First-principles data

When Ce2O3 (phase not stated) is measured, the work function is 3.21 eV (1700 K, effective work function, thermionic emission). revPBE predicts that the (0001) surface of Ce2O3 [P-3m1] (11.9 Å film) has a work function φ of 2.42 eV.

PBE+D3(BJ) gives a (11-20)-oriented AgAl surface [P-6m2, hexagonal] (7.4 Å slab) a work function φ of 4.19 eV.

DFT-PBE predicts that a (001)-oriented Ni3Ga2Sn2 surface [C2/m, monoclinic] (14.7 Å slab) has a work function φ of 4.24 eV.

DFT-PBEsol predicts that the (001) surface of NiB [Cmcm] (5.9 Å film) has a work function φ of 5.26 eV.